Calculated properties

YAu3Ga2 (space group C2/m), (100) surface, 22.9 Å film | r²SCAN | γ_surf: 1.1 J/m2
tetragonal CaNbRh2 (space group P4/mmm, no. 123), (110) surface, t_film = 11.1 Å | SCAN+rVV10 (remark: doubtful: it includes the strain energy of another functional's geometry) | γ_surf: 1.6 J/m2
RuPt (space group P-6m2), (11-20) surface, 8.2 Å film | r²SCAN | γ_surf: 2.4 J/m2
monoclinic BaPt2Sb2 (space group C2/m, no. 12), (110) surface, t_film = 9.5 Å | HSE03 (remark: doubtful: it includes the strain energy of another functional's geometry) | γ_surf: 0.6 J/m2
Ca2Pt2Ge (space group Fdd2), (100) surface, 4.9 Å film | GGA-PBEsol | γ_surf: 1.2 J/m2
orthorhombic CoGeMo (space group Pnma, no. 62), (001) surface, t_film = 10.4 Å | GGA-PBEsol | γ_surf: 2.6 J/m2
monoclinic B3V (space group C2/m, no. 12), (001) surface, t_film = 5.5 Å | mBEEF (remark: doubtful: it includes the strain energy of another functional's geometry) | γ_surf: 2.7 J/m2
tetragonal AlAu4Y5 (space group P4/mmm, no. 123), (110) surface, t_film = 7.5 Å | GGA-PBEsol | γ_surf: 1.2 J/m2